Calculated properties

At the rev-vdW-DF2 level, Ti(CH3CH(CH3)OH)(CH3CH(CH3)O)(NH2) adsorbed on N/Ti-terminated TiN(100) (remark: this method missed its lab check) shows a reaction energy of formation from solid titanium and the gases CH<sub>4</sub>, H<sub>2</sub>O, NH<sub>3</sub> and H<sub>2</sub> of 0.69 eV.
At the HSE06 (relaxed in HSE06) level, a molecule of N<sub>2</sub> occupying an interstice of an amorphous InGaZnO<sub>4</sub> network quenched at 3 kelvin per picosecond (at a site beside a void where it rests at charge 0 as an N2 molecule, with N bonded to no metal, and N bonded to no metal, Fermi level at the conduction band minimum, against N2 gas) (remark: a learned potential made the glass; not checked against measurements; without dispersion; one site in one model; includes a lasting rearrangement of the glass) shows a formation energy of the defect in the 0 charge state of 0.92 eV.
At the r2SCAN level, V_Si near the HfO<sub>2</sub>/Si(001) interface (3.1 Å into the Si from interface 1, the upper (001) face of Si against HfO2, at a site bonded to 4 Si, Fermi level at the VBM of Si, against Si) (remark: one site in one model; includes a wider rearrangement of the stack; not checked against measurements) shows a formation energy, charge state 0 of 3.39 eV.
According to rev-vdW-DF2, CHCHC(CCH)CHC_ads on ruthenium (10-15) (remark: this method missed its lab check) has a formation energy relative to CH<sub>4</sub>(g) and H<sub>2</sub>(g) of 6.21 eV.
At the RPBE//rev-vdW-DF2 level, SiClN(CH3)2 adsorbed on Si-terminated ZrSi2(021) (axes c < a < b) (remark: the same calculation in rev-vdW-DF2 missed its lab check) shows an E<sub>form</sub> relative to CH<sub>4</sub>, NH<sub>3</sub>, SiH<sub>4</sub>, HCl and H<sub>2</sub> gases of 1.21 eV.
According to r2SCAN+rVV10//rev-vdW-DF2, CH adsorbed on the Ir(111) surface precovered with 7.8 × 10^14 O atoms/cm² (1.03 nm² cell) (remark: the same calculation in rev-vdW-DF2 missed its lab check on clean surfaces) has a formation energy relative to CH<sub>4</sub>(g) and H<sub>2</sub>(g) of 1.45 eV and an adsorption energy relative to that on the clean surface (positive = destabilized) of 1.04 eV.
At the optB88-vdW//rev-vdW-DF2 level, Si<sub>2</sub>/NiSi<sub>2</sub>(111) (Si-terminated) (remark: the same calculation in rev-vdW-DF2 missed its lab check; an adsorbate's atoms are at most weakly bonded to each other; some starts fell apart, so it may be short-lived) shows a formation energy relative to SiH<sub>4</sub>(g) and H<sub>2</sub>(g) of 0.76 eV.
According to optB88-vdW//rev-vdW-DF2, COOH adsorbed on Mo(110) precovered with 7.1 F per nm² (1.12 nm² cell) (remark: the same calculation in rev-vdW-DF2 missed its lab check on clean surfaces) has a formation energy w.r.t. H<sub>2</sub>O(g) + CH<sub>4</sub>(g) + H<sub>2</sub>(g) of 0.84 eV and an adsorption energy relative to that on the clean surface (positive = destabilized) of 0.33 eV.